Calculated properties

We ran r²SCAN on r²SCAN+rVV10 geometries on the reaction Si-O + H2O → Si-OH + H-O of one molecule with one Si-O bond in amorphous SiO2 (at one 1.65 Å bond picked for a low product, with the attacked Si bonded to 4 O, and the leaving O to 2 Si at an angle of 157° to the bond) (remark: not checked against measurements; a learned potential made the glass) and found that its energy of the molecule beside the bond before it reacts (relative to the free gas and the empty glass) is 0.12 eV.
We ran r²SCAN on r²SCAN+rVV10 geometries on the reaction Si-C + H2O → Si-OH + H-C of one molecule with one Si-C bond in Si₂₈B₂₄N₅₄C₈H₁₀ model of amorphous SiBCN with 8 at.% hydrogen (at one Si–C bond (1.82 Å) chosen for its low-lying transition state, where the attacked Si has 3 N and 1 C neighbors and the leaving C has 1 B and 2 Si, at 106° and 133° to the bond) (remark: not checked against measurements; the glass is a bond-switching model; other bonds change too; this glass's gap and easiest reactions may be those of defects; counted from a lower form of the glass) and found that its energy of the molecule beside the bond before it reacts (relative to the free gas and the empty glass) is -0.48 eV.
We ran r²SCAN+rVV10 on the reaction Si-H + H2S → Si-SH + H2 of one molecule with one Si-H bond in hydrogenated amorphous silicon carbonitride (SiCN:H) with 39% H (modelled as Si36N22C28H54) (at one 1.49 Å bond picked as typical, with the attacked Si bonded to H at 1.49, N at 1.73, N at 1.78 and C at 1.95 Å, and the leaving H to 1 Si) (remark: not checked against measurements; the glass is a bond-switching model) and found that its energy of the molecule beside the bond before it reacts (relative to the free gas and the empty glass) is -0.46 eV.
We ran PBE0-D3(BJ) on r²SCAN+rVV10 geometries on the reaction Si-CH3 + H2O → Si-OH + CH4 of one molecule with one Si-CH3 bond in methyl-terminated OSG (SiCOH) with Me/Si ≈ 0.33 (Si₃₀C₁₀O₅₅H₃₀ cell) (one representative site, d(Si–C) = 1.83 Å, attacked Si bound to 3 O + 1 C, leaving C to 3 H + 1 Si, ∠Si–C–X = 110°, 111°, 111°) (remark: not checked against measurements; the glass is a bond-switching model) and found that its energy of the molecule beside the bond before it reacts (relative to the free gas and the empty glass) is -0.44 eV.
We ran PBE0-D3(BJ) on r²SCAN+rVV10 geometries on the reaction Si-N + HF → Si-F + H-N of one molecule with one Si-N bond in silicon-rich hydrogenated amorphous silicon nitride (SiN:H) with 13% H (modelled as Si52N56H16) (at one 1.79 Å bond picked for a low product, with the attacked Si bonded to 3 N and 1 Si, and the leaving N to 3 Si at angles of 111° and 128° to the bond) (remark: not checked against measurements; the glass is a bond-switching model) and found that its energy of the molecule beside the bond before it reacts (relative to the free gas and the empty glass) is -0.19 eV.
When the reaction Ge-O + H2 → Ge-H + H-O of one molecule with one Ge-O bond in amorphous GeO2 (at one 1.76 Å bond picked as typical, with the attacked Ge bonded to 4 O, and the leaving O to 2 Ge at an angle of 126° to the bond) is calculated with rev-vdW-DF2 on r²SCAN+rVV10 geometries (remark: not checked against measurements; a learned potential made the glass), the energy of the molecule beside the bond before it reacts (relative to the free gas and the empty glass) is -0.06 eV.
When the reaction Si-O + NH3 → Si-NH2 + H-O of one molecule with one Si-O bond in organosilicate glass (SiCOH) with CH2 as a quarter of its bridges (modelled as Si32C16O48H32) (at one 1.62 Å bond picked for a low product, with the attacked Si bonded to 4 O, and the leaving O to 2 Si at an angle of 131° to the bond) is calculated with rev-vdW-DF2 on r²SCAN+rVV10 geometries (remark: not checked against measurements; the glass is a bond-switching model), the energy of the molecule beside the bond before it reacts (relative to the free gas and the empty glass) is -0.46 eV.
We ran r²SCAN+rVV10 on the reaction Si-H + HF → Si-F + H2 of one molecule with one Si-H bond in non-crystalline SiCN hydrogenated to 21 at.% H (cell formula Si₄₆N₃₂C₂₆H₂₈) (at one 1.49 Å bond picked as typical, with the attacked Si bonded to H at 1.49, N at 1.87, C at 1.88 and C at 1.98 Å, and the leaving H to 1 Si) (remark: not checked against measurements; the glass is a bond-switching model; this glass's gap and easiest reactions may be those of defects) and found that its energy of the molecule beside the bond before it reacts (relative to the free gas and the empty glass) is -0.50 eV.
We ran r²SCAN on r²SCAN+rVV10 geometries on the reaction Si-O + NH3 → Si-NH2 + H-O of one molecule with one Si-O bond in FSG (SiOF) with 7 at.% F (modeled as Si₃₆F₈O₆₈) (one site selected for a low-lying transition state and product, d(Si–O) = 1.63 Å, ∠Si–O–Si = 123°, attacked Si with 4 O neighbors, leaving O with 2 Si) (remark: not checked against measurements; the glass is a bond-switching model; other bonds change too) and found that its energy of the molecule beside the bond before it reacts (relative to the free gas and the empty glass) is -0.23 eV.
When the reaction Si-O + HF → Si-F + H-O of one molecule with one Si-O bond in amorphous Hf2Si2O5N2 (at one 1.68 Å bond picked as typical, with the attacked Si bonded to 2 O and 2 N, and the leaving O to 1 Si and 2 Hf at angles of 92° and 127° to the bond) is calculated with r²SCAN on r²SCAN+rVV10 geometries (remark: not checked against measurements; a learned potential made the glass; the search is unsure in glasses with a metal), the energy of the molecule beside the bond before it reacts (relative to the free gas and the empty glass) is -0.24 eV.
When the reaction Zr-O + H2O → Zr-OH + H-O of one molecule with one Zr-O bond in Zr₂Al₂O₇ glass (attack at the Zr of one ZrO8 unit, 2.06 Å bond taken as typical, leaving O shared by 3 Zr at 111° and 121° to this bond) is calculated with r²SCAN on r²SCAN+rVV10 geometries (remark: not checked against measurements; a learned potential made the glass; other bonds change too; the search is unsure in glasses with a metal), the energy of the molecule beside the bond before it reacts (relative to the free gas and the empty glass) is 0.95 eV.
We ran r²SCAN+rVV10 on the reaction Sr-O + H2O → Sr-OH + H-O of one molecule with one Sr-O bond in amorphous SrTiO3 (at one 2.65 Å bond picked as typical, with the attacked Sr bonded to 7 O, and the leaving O to 1 Ti and 3 Sr at angles of 101°, 116° and 125° to the bond) (remark: not checked against measurements; a learned potential made the glass; other bonds change too; the search is unsure in glasses with a metal) and found that its energy of the molecule beside the bond before it reacts (relative to the free gas and the empty glass) is 0.05 eV.